ScAu intermetallic (space group Pm-3m, no. 221), dilute solid solution of manganese by DFT-r2SCAN (remark: it replaces Au) -> dissolution enthalpy under solute-saturated conditions 0.14 eV, ΔV on adding the solute 1.4 Å³ per solute atom, solute magnetic moment 4.2 Bohr magnetons
tungsten dioxydifluoride (WO2F2) (space group Cc, no. 9) by r²SCAN+rVV10 -> electron affinity of an isolated layer 6.28 eV, monolayer thickness t (top to bottom atomic plane) 3.62 Å, d_interlayer (bulk) 4.16 Å, d_min (interlayer, atom to atom) 2.73 Å
PrZnSbO (space group P4/nmm), (101) surface, ending in Pr over ZnO, from the bulk band edges by DFT-HSE06 (remark: 4f levels left out) -> E_vac − E_CBM 2.24 eV
Li2Sn(OH)6 (space group P21/c), (010) surface, ending in H over half a plane of Li2O4H2, H, O and Sn by DFT-r2SCAN -> height of occupied surface states above the valence-band maximum (VBM) 0.11 eV, half the trace of the surface stress tensor (tensile positive) 0.2 N/m
Tm2Cu2In intermetallic (space group P4/mbm, no. 127), (110) slab, terminated by a half layer of Tm over 2 In by DFT-r2SCAN -> E_vac − EF 3.96 eV
Sr4BiI5 (space group C2/m), I vacancy, site 4i at 0.33 0 0.65 by r²SCAN+rVV10 with HSE06 band edges -> unpaired electron count at charge +1 0.00, unpaired electron count at charge 0 1
SrZrSi2O7 (space group P21/c, no. 14), (30-2) slab, terminated by SrZrSiO4 over O by DFT-r2SCAN -> surface formation energy 1.46 J/m^2
C7H10N2 (space group P21/c, no. 14), C monovacancy (V_C), 4e Wyckoff site, (x, y, z) = (0.24, 0.66, 0.52) by r²SCAN+rVV10 with HSE06 band edges (remark: further charges may be stable; From another starting structure this defect rearranged the whole cell, so a lower form exists, its energies are upper limits, and its levels may be wrong) -> (+1/0) donor level above the valence band 0.35 eV, (+1/0) donor level below the conduction band 3.95 eV
ordered BeSn0.5Si0.5P2 (space group I-4, no. 82), (101) slab, terminated by Be over P and Sn, from the bulk band edges by DFT-r2SCAN -> E_vac − E_VBM 5.30 eV
Hf3SiO8 (space group I-42m), (101) surface, ending in O over Hf and O, from the bulk band edges by DFT-HSE06 -> E_vac − E_VBM 7.64 eV
ordered CdSnSb0.5As1.5 (space group C2, no. 5), (100) slab, terminated by CdSn over 2 As and, on the other side, terminated by SbAs over CdSn by r²SCAN+rVV10 -> mean surface energy γ 0.79 J/m^2, mean tensile surface stress τ (in-plane average) 0.7 N/m
NbIrSn (space group F-43m), Nb and Sn on each other's sites, charge: 0 by DFT-r2SCAN -> swap energy ΔE_swap for two nearby atoms 2.62 eV
zinc indium tin antimonide ZnIn2SnSb4 (space group I-42m, no. 121), (110) slab, terminated by Sb over 2 In, from the bulk band edges by r²SCAN+rVV10 -> E_vac − E_CBM 4.50 eV
titanium niobium aluminum carbide Ti3NbAl2C2 (space group P3m1, no. 156), (10-11) slab, terminated by Al over Ti and C by DFT-r2SCAN -> E_vac − EF 4.10 eV
Na2LuMoO4(PO4) (space group Ibca, no. 73), Lu monovacancy (V_Lu), in the growth environment that most promotes this defect by r²SCAN with HSE06 band edges (remark: further charges may be stable) -> defect formation energy at the valence band maximum (q = +2) 2.28 eV, defect formation energy at the valence band maximum (q = +1) 3.32 eV, defect formation energy at the valence band maximum (q = 0) 5.54 eV, defect formation energy at the valence band maximum (q = -1) 7.42 eV, defect formation energy at the valence band maximum (q = -2) 8.30 eV, defect formation energy at the valence band maximum (q = -3) 11.34 eV
C14H12Ag2N8S2 (space group Aea2, no. 41) by r²SCAN+rVV10 with HSE06 band edges (remark: only lower bounds) -> n-type Fermi-level limit below the conduction band edge 0.44 eV